{"compound": "In1 La3 Pd2 Rh1 Sn2", "space_group": "Amm2, orthorhombic", "method": "DFT (r2SCAN)", "DOS at the Fermi level [per eV per atom]": 0.65}
{"compound": "PdSn4Se3", "space_group": "Pm", "method": "r2SCAN+rVV10", "DOS at the Fermi level [per eV per atom]": 0.19}
{"compound": "Cu2 Hf1 Zn1", "space_group": "Fm-3m, cubic", "method": "DFT (r2SCAN)", "DOS at the Fermi level [per eV per atom]": 0.31}
{"compound": "Cs1 O8", "space_group": "C2/m, monoclinic", "method": "DFT (r2SCAN)", "DOS at the Fermi level [per eV per atom]": 0.46}